DFT results

formula  system  functional  remark  result
fivefold-coordinated site on ScF3(100)  reaction Sc(Me2amd)* + F* + H(Me2amd)(g) → Sc(Me2amd)2* + HF(g) (Me2amd = N,N'-dimethylacetamidinate) at a top Sc atom (originally bonded to 5 F), simulation cell with a 1.62 nm² cross-section parallel to the surface  ωB97M-V//r²SCAN+rVV10  not checked against measurements; a state may be metastable; crowded by its periodic images  reaction energy of the ligand's uptake 1.35 eV
amorphous ternary oxide containing gallium and zinc in a mole ratio of 2 to 1  O atom (bonded to 3 Ga; 3.99 Å from the defect) at interstitial H (charge -1; as H on metal; nearest metals Ga at 1.7 Å, Ga at 1.8 Å, Ga at 3.2 Å, Ga at 3.3 Å and Ga at 3.6 Å)  r²SCAN  not checked against measurements; a learned potential made the glass; usually not the lowest form at this charge; includes a lasting rearrangement of the glass; without the cell's charged background, about 0.2 eV higher per unit of positive charge; with the core hole its sign may differ  O 1s XPS binding energy shift (initial-state approximation) referenced to the mean of all O sites in the defect-free film -0.03 eV; initial-state O 1s core-level binding energy shift relative to the same atom in the defect-free structure -0.11 eV